Simulation summary

According to r²SCAN, orthorhombic Mg₂Pt₃Cu₂ (space group Cmmm) has a calculated bandgap of 0.0 eV.

At the r²SCAN level, tetragonal PdAg (space group I4₁/amd) shows a calculated bandgap of 0.0 eV.

According to r²SCAN, monoclinic LiTl(NO₃)₂ (space group C2/c) has a calculated lowest direct energy gap with spin–orbit effects of 3.60 eV.

At the r²SCAN level, BaIrSn2Ge (space group I4mm) shows a volume-specific absorption cross-section σ_abs/V of a small sphere in H₂O (400–700 nm) of 17 μm²/μm³ and a volume-specific absorption cross-section σ_abs/V of a small sphere in H₂O (700–1350 nm) of 4.9 μm²/μm³.

According to r²SCAN, tetragonal YCuBN (space group P4/nmm) has a V_zz(Y) of -3.77 ×10²¹ V/m², an electric field gradient asymmetry η at the yttrium nucleus of 0.00, a V_zz(Cu) of -2.07 ×10²¹ V/m², an electric field gradient asymmetry η at the copper nucleus of 0.00, a magnitude of e²qQ/h at the Cu site of 11.0 MHz and a maximum copper nuclear quadrupole resonance (NQR) frequency of 5.50 MHz.

According to r²SCAN, tetragonal Li₂Sc₂NiPdPb₂ (space group P4̄m2) has a ΔE_f of -0.6 eV atom⁻¹.

At the r2SCAN+rVV10 level, ZnSbO2Br (space group P21/m) shows an E above hull of 32 meV per atom, a cohesive energy of 3.68 eV atom⁻¹, a ρ of 5.33 g/cc and a formation energy with SOC of -1.344 eV atom⁻¹.

At the r²SCAN level, orthorhombic Ag₂PdO₂ (space group Immm) shows a 4d-projected electron count per Ag site in the occupied bands of 9.8, a DOS-weighted average of E − E_VBM over occupied Ag 4d states of -3.38 eV, a 4d-projected electron count per Pd site in the occupied bands of 8.5, a DOS-weighted average of E − E_VBM over occupied Pd 4d states of -3.00 eV, a 2p-projected electron count per O site in the occupied bands of 5.0 and a DOS-weighted average of E − E_VBM over occupied O 2p states of -4.31 eV.

According to r²SCAN, La8NiGa2 (space group C2/m) has a volume-specific absorption cross-section σ_abs/V of a small sphere in H₂O (400–700 nm) of 14 μm²/μm³ and a volume-specific absorption cross-section σ_abs/V of a small sphere in H₂O (700–1350 nm) of 3.8 μm²/μm³.

According to r²SCAN, monoclinic Sc₂WMn₃ (space group C2/m) has a plasma energy ħω_p of 1.53 eV, a v_F,rms of 1.24 ×10⁵ m/s, a product of electrical resistivity ρ and carrier mean free path λ of 29.5 ×10⁻¹⁶ Ω m², a smallest intraband plasma frequency of 1.29 eV, a largest principal value of ω_p of 1.79 eV and a resistivity–mean free path product along the best axis of 23.4 ×10⁻¹⁶ Ω m².

At the r²SCAN level, AgIr2S4 (space group Fd-3m) shows a lightness (L*) of 62, a CIELAB a* (+ red, − green) of 0.00, a CIELAB b* of -6 and a C* value in CIELAB color space of 6.

According to r²SCAN, ω-Zr has a Zr 4d contribution to N(E_F) in states per eV per Zr atom of 0.76.

According to r²SCAN, hexagonal Sc₆PdGe₂ (space group P6̄2m) has a ρλ figure of merit along the worst transport axis of 76.7 ×10⁻¹⁶ Ω m² and a transport spin polarisation of 27 %.

At the r²SCAN level, cubic Rb₂InPuO₆ (space group Fm3̄m) shows a calculated bandgap of 1.8 eV.

According to r²SCAN, monoclinic Ag₂Zn (space group C2/m) has a ρλ figure of merit along the worst transport axis of 10.5 ×10⁻¹⁶ Ω m².

According to r2SCAN+rVV10, C6H15NO4 (space group C2) has a mean Bader atomic volume of carbon of 7.6 Å^3, a mean Bader atomic volume of hydrogen of 5.2 Å^3, a mean Bader atomic volume of oxygen of 15.7 Å^3 and a mean Bader atomic volume of nitrogen of 11.8 Å^3.